Calculated properties

LiNbO3-type TiMgO3, +2.25% strain applied along the [1-100] axis / SevenNet-0 (machine-learned potential) / E_strain 2.962 meV per atom / uniaxial stress σ (positive in tension) 3.936 GPa
tetragonal ordered Ga0.8Al0.2As (I-4), (001) biaxial strain, ε = +0.5% / MACE-MPA-0 (machine-learned potential) / E_strain 0.318 meV per atom / half-trace of the in-plane stress tensor (compression negative) 0.432 GPa
tetragonal RhNiTi4 (P4/mmm), (001) in-plane biaxial strain of -3%, no out-of-plane cell relaxation / PET-OMAD-S (machine-learned potential) / E_strain 29.68 meV per atom / half-trace of the in-plane stress tensor (compression negative) -11.72 GPa
trigonal CGe13Si2 (P3m1), (0001) in-plane biaxial strain of +2%, no out-of-plane cell relaxation / PET-MAD-S 1.6 (machine-learned potential) / E_strain 9.070 meV per atom / half-trace of the in-plane stress tensor (compression negative) 3.265 GPa